Calculated properties

Formula  Symmetry  Method  Result
YbIF  P-62m  r2SCAN+rVV10  F 2p orbital occupancy per atom 5.6; mean energy of the filled fluorine 2p states measured from the valence band edge -7.00 eV
K2LiAgF6  Fm-3m  r2SCAN  mean K Bader volume 18.1 Å^3; mean Li Bader volume 2.9 Å^3; mean Ag Bader volume 11.9 Å^3; mean F Bader volume 14.2 Å^3
KAgRe2O8  C2/m  r2SCAN+SOC  bandgap (r2SCAN, SOC included) 2.86 eV
Y5RhSe4  I4/mmm  r2SCAN  CIELAB lightness 55; CIELAB a* 19; b* value -11; CIELAB chroma C* 22
MnNi2  Cmcm  r2SCAN  ρλ along the worst axis 13.4 ×10⁻¹⁶ Ω m²; transport spin polarization 56 %
La5CdSi2  I4/mcm  r2SCAN  shortest Si–Si bond length 2.55 angstrom; minimum lanthanum–silicon bond distance d_min 3.17 angstrom; minimum lanthanum–cadmium bond distance d_min 3.40 angstrom
Na2Co(SeO4)2  P-1  r2SCAN+U shifted to the HSE06 gap  threshold energy for direct absorption of 1 per micrometer 5.53 eV; calculated excess of the optical onset over the energy gap 1.05 eV; threshold energy for direct absorption of 10 per micrometer 5.69 eV; direct absorption coefficient at 589 nm 0.00 per μm; ideal solar cell efficiency for a 0.5 μm thick absorber with direct absorption only 0.0 %
Hf4Ga3  P6/mmm  r2SCAN  Hf 5d orbital occupancy per atom 3.0; normalized first moment of the occupied Hf 5d projected density of states about EF -1.79 eV; Ga 4s orbital occupancy per atom 1.0; normalized first moment of the occupied Ga 4s projected density of states about EF -7.09 eV; Ga 4p orbital occupancy per atom 2.4; normalized first moment of the occupied Ga 4p projected density of states about EF -3.50 eV
HfMn4B2  Cmmm  r2SCAN  volume dependence of the magnetic moment, ∂ln m/∂ln V 1.55; K 155 GPa
Ag2Te2S5  Ima2  r2SCAN+rVV10  ΔE_hull 60 meV atom⁻¹; cohesive energy per atom 2.97 eV per atom; ρ 4.73 g/cm³; formation energy per atom including spin-orbit coupling 0.005 eV per atom
Na4Ca2SiP4  Cc  r2SCAN shifted to the HSE06 gap  static index of refraction (electronic only) 2.54; electronic contribution to the dielectric constant 6.46; refractive index at 589 nm 2.88; static electronic birefringence 0.042; refractive-index anisotropy at 589 nm 0.092; threshold energy for direct absorption of 1 per micrometer 1.99 eV
Cr2(SO4)3  R-3  r2SCAN+U  mean Cr Bader volume 7.7 Å^3; mean S Bader volume 3.4 Å^3; mean O Bader volume 14.8 Å^3
C12H12CuN8  P-1  r2SCAN+rVV10  minimum carbon–hydrogen bond distance d_min 1.08 angstrom; shortest N–N bond length 1.16 angstrom; minimum carbon–nitrogen bond distance d_min 1.33 angstrom; shortest C–C bond length 1.38 angstrom; minimum copper–nitrogen bond distance d_min 1.97 angstrom
LaAg2In3  C2/m  r2SCAN  electronic DOS at the Fermi energy 0.40 per eV per atom
TlTmSe2  R-3m  r2SCAN+rVV10  n-type DOS effective mass 2.6 m_e; effective DOS Nc (T = 300 K) 1e+20 cm^-3; energy separation between the two lowest conduction bands 0.14 eV; hole eff. mass 0.28 m_e; DOS effective mass m*_DOS (holes) 0.32 m_e; VB effective density of states at 300 K 4.5e+18 cm^-3
CaMgTaN3  P21/m  r2SCAN  Ta 5d orbital occupancy per atom 2.7; mean energy of the filled tantalum 5d states measured from the valence band edge -3.48 eV; N 2p orbital occupancy per atom 4.5; mean energy of the filled nitrogen 2p states measured from the valence band edge -2.39 eV